DFT results

r2SCAN+rVV10 predicts that monoclinic C₁₆H₁₃BrO₂ (#4) has a Br 4p orbital occupancy per atom of 5.0 and a DOS-weighted average of E − E_VBM over occupied Br 4p states of -2.77 eV. r2SCAN+rVV10 predicts that triclinic C₁₅H₁₈N₂O₅ (#2) has a ⟨q_Bader⟩(C) of 0.25 e, a ⟨q_Bader⟩(H) of 0.28 e, a ⟨q_Bader⟩(O) of -1.25 e and a ⟨q_Bader⟩(N) of -1.32 e. r2SCAN meta-GGA gives monoclinic Cu₂CoSe₄ (#12) a ⟨q_Bader⟩(Cu) of 0.53 e, a ⟨q_Bader⟩(Co) of 0.55 e and a ⟨q_Bader⟩(Se) of -0.40 e. r2SCAN meta-GGA gives YMg11 (I41/amd) a reflectivity for light of wavelength 450 nm of 81 %, a reflectivity for light of wavelength 550 nm of 81 %, a reflectivity for light of wavelength 633 nm of 81 % and a reflectivity for light of wavelength 650 nm of 81 %. r2SCAN meta-GGA predicts that tetragonal Sr₂Ir₄AlSi₃ (#115) has a spectral extent of optical hyperbolicity of 0.00 eV and a mean imaginary dielectric constant ε₂ due to interband transitions at wavelengths of 800 to 2500 nm of 35. r2SCAN meta-GGA predicts that tetragonal CoNiSb (#129) has a main component V_zz of the EFG tensor at Ni of 2.82 ×10²¹ V/m², a η of the EFG at Ni of 0.09, an unsigned quadrupole coupling constant (QCC) of Ni of 11.0 MHz, a frequency of the uppermost Ni NQR line of 5.53 MHz, a main component V_zz of the EFG tensor at Co of -1.26 ×10²¹ V/m² and a η of the EFG at Co of 0.05. r2SCAN+rVV10 gives triclinic C₁₆H₁₄F₃NO₃ (#2) an electron effective mass along a of 1.3 m₀. r2SCAN meta-GGA gives Sr2Cu4SnSb3 (P-4m2) a volume-normalised absorption cross-section of a small spherical particle in water over 400–700 nm of 13 μm²/μm³ and a volume-normalised absorption cross-section of a small spherical particle in water over 700–1350 nm of 9.7 μm²/μm³.